With PBEsol+DMFT, we obtain for SrCuO₂ [P4/mmm, no. 123] (using the CaCuO₂ cell parameters) a largest lasting moment of a d shell in the paramagnet of 0.176 μB, a largest instantaneous moment of a d shell of 0.761 μB and a mass enhancement of the quasiparticles of 1.699. With PBEsol+DMFT, we obtain for ZnVN₂ [R3̄m, no. 166] (using the MgVN₂ cell parameters) a largest lasting moment of a d shell in the paramagnet of 0.381 μB, a largest instantaneous moment of a d shell of 1.671 μB and a mass enhancement of the quasiparticles of 1.446. Calculations on WNi₂ [Immm, no. 71] with PBEsol+DMFT yield a largest lasting moment of a d shell in the paramagnet of 0.054 μB, a largest instantaneous moment of a d shell of 1.046 μB and a mass enhancement of the quasiparticles of 1.200. Calculations on Ti₄V₂CN [P3̄m1, no. 164] with PBEsol+DMFT yield a largest lasting moment of a d shell in the paramagnet of 0.900 μB, a largest instantaneous moment of a d shell of 2.228 μB and a mass enhancement of the quasiparticles of 1.546. With PBEsol+DMFT, we obtain for AlB2-type TiB₂ (biaxial ε∥ = -1.2%, (101̄0) plane) a largest lasting moment of a d shell in the paramagnet of 0.038 μB, a largest instantaneous moment of a d shell of 1.554 μB and a mass enhancement of the quasiparticles of 1.083. Calculations on Li₃MoO₃F₃ [R3, no. 146] (biaxial ε∥ = +1%, (0001) plane) with PBEsol+DMFT yield a largest lasting moment of a d shell in the paramagnet of 0.017 μB and a largest instantaneous moment of a d shell of 1.538 μB. With PBEsol+DMFT, we obtain for ZrVAg [P4/nmm, no. 129] (at 2.5 GPa) a largest lasting moment of a d shell in the paramagnet of 0.259 μB, a largest instantaneous moment of a d shell of 1.916 μB and a mass enhancement of the quasiparticles of 1.177. Calculations on CaCo2Si2 [I4/mmm] with PBEsol+DMFT yield a largest lasting moment of a d shell in the paramagnet of 0.075 μB, a largest instantaneous moment of a d shell of 1.351 μB and a mass enhancement of the quasiparticles of 1.210. With PBEsol+DMFT, we obtain for Ti₂SSeTe₂ [P3m1, no. 156] a largest lasting moment of a d shell in the paramagnet of 0.113 μB, a largest instantaneous moment of a d shell of 1.562 μB and a mass enhancement of the quasiparticles of 1.144. With PBEsol+DMFT, we obtain for YTiZr [P3m1, no. 156] a largest lasting moment of a d shell in the paramagnet of 0.346 μB, a largest instantaneous moment of a d shell of 1.698 μB and a mass enhancement of the quasiparticles of 1.160. Calculations on Ta₄Nb₃ [P6/mmm, no. 191] with PBEsol+DMFT yield a largest lasting moment of a d shell in the paramagnet of 0.058 μB, a largest instantaneous moment of a d shell of 1.720 μB and a mass enhancement of the quasiparticles of 1.029. Calculations on TiS₃ [Cmcm, no. 63] with PBEsol+DMFT yield a largest lasting moment of a d shell in the paramagnet of 0.036 μB and a largest instantaneous moment of a d shell of 1.485 μB. With PBEsol+DMFT, we obtain for AlHf2Ti [P4/mmm] a largest lasting moment of a d shell in the paramagnet of 0.156 μB, a largest instantaneous moment of a d shell of 1.633 μB and a mass enhancement of the quasiparticles of 1.071. With PBEsol+DMFT, we obtain for SrMn₂Sb₂ [P3̄m1, no. 164] (biaxial ε∥ = -1%, (0001) plane) (remark: not the ground state) a largest lasting moment of a d shell in the paramagnet of 3.629 μB and a largest instantaneous moment of a d shell of 3.758 μB. With PBEsol+DMFT, we obtain for L12-ordered Fe₃Pt (biaxial ε∥ = +3%, (111) plane) a largest lasting moment of a d shell in the paramagnet of 2.395 μB and a largest instantaneous moment of a d shell of 2.701 μB. Calculations on LiNbO3-type TiFeO₃ with PBEsol+DMFT yield a largest lasting moment of a d shell in the paramagnet of 3.779 μB and a largest instantaneous moment of a d shell of 3.816 μB. With PBEsol+DMFT, we obtain for TiTa₃ [P4/nmm, no. 129] a largest lasting moment of a d shell in the paramagnet of 0.311 μB, a largest instantaneous moment of a d shell of 1.659 μB and a mass enhancement of the quasiparticles of 1.101. Calculations on HfFeGa5 [P4/mmm] (-1.2% uniaxial strain along [100]) with PBEsol+DMFT yield a largest lasting moment of a d shell in the paramagnet of 0.228 μB, a largest instantaneous moment of a d shell of 1.693 μB and a mass enhancement of the quasiparticles of 1.211. With PBEsol+DMFT, we obtain for Ca₃ZnV₂O₈ [R3̄m, no. 166] a largest lasting moment of a d shell in the paramagnet of 0.962 μB and a largest instantaneous moment of a d shell of 1.528 μB. With PBEsol+DMFT, we obtain for RuRhP [F4̄3m, no. 216] a largest lasting moment of a d shell in the paramagnet of 0.174 μB, a largest instantaneous moment of a d shell of 1.491 μB and a mass enhancement of the quasiparticles of 1.180. With PBEsol+DMFT, we obtain for TaCr₂C₂N [Amm2, no. 38] a largest lasting moment of a d shell in the paramagnet of 0.129 μB, a largest instantaneous moment of a d shell of 1.861 μB and a mass enhancement of the quasiparticles of 1.194. Calculations on SnHfV2S8 [P2/m] (on the lattice of SnHfNb2S8) with PBEsol+DMFT yield a largest lasting moment of a d shell in the paramagnet of 1.249 μB, a largest instantaneous moment of a d shell of 2.014 μB and a mass enhancement of the quasiparticles of 1.948. With PBEsol+DMFT, we obtain for MnSb₂ [I4/mcm, no. 140] a largest lasting moment of a d shell in the paramagnet of 3.216 μB and a largest instantaneous moment of a d shell of 3.444 μB. Calculations on fct CoPt (-1.2% [110] uniaxial strain) with PBEsol+DMFT yield a largest lasting moment of a d shell in the paramagnet of 1.391 μB, a largest instantaneous moment of a d shell of 1.844 μB and a mass enhancement of the quasiparticles of 3.215.